Computed values

With r2SCAN, we obtain for InSb in F-43m (in tension along [111], other stresses relaxed) a length of the most stretched In–Sb bond at 12.5% tensile strain of 3.093 angstrom, a length of the most stretched In–Sb bond at 15% tensile strain of 3.176 angstrom, a length of the most stretched In–Sb bond at 17.5% tensile strain of 3.283 angstrom, a length of the most stretched In–Sb bond at 18.8% tensile strain of 3.344 angstrom and a length of the most stretched In–Sb bond at 20% tensile strain of 3.415 angstrom.